Calculated properties

CHf₂N₄Zr₃ in No. 166 ((0001) plane strained biaxially by +0.5%) was studied in DFT (PBEsol), where its volume per atom equals 11.9 Å3/atom.
GeN₂OSi in No. 8 ((001) plane strained biaxially by -1.5%) was studied in DFT-LDA, where its electron band mass equals 0.46 m_0.
Mn₂SeTe in No. 8 ((010) plane strained biaxially by -2%) was studied in DFT (PBEsol), where its first-shell Te bond distance (max.) equals 2.668 angstrom and its (010) out-of-plane strain equals 1.941 %.
Within optB88-vdW, Co₅Rh in No. 25 (fixed Ru₅Rh cell) is found to have a total magnetic moment per atom of 1.58 Bohr magnetons per atom.
La₂O₃ in No. 164 was studied in PET-MAD-S 1.6 (machine-learned potential), where its lowest optical-branch frequency at the BZ center (negative for an imaginary mode) equals 91.60 cm⁻¹.
Within r2SCAN+rVV10, GePd₂ in No. 194 (at 4.5 GPa) is found to have a N(E) within ~0.2 eV of E_F of 0.473 states/eV per atom.
MgZnO2 in P3m1 (-2.4% biaxial strain in the (0001) plane) was studied in AM05, where its electron band mass equals 0.27 m_0.
Within DFT (PBEsol), CNNbTa in No. 38 (input structure: Amm2 (No. 38)) is found to have a formation enthalpy of -0.91 eV per atom.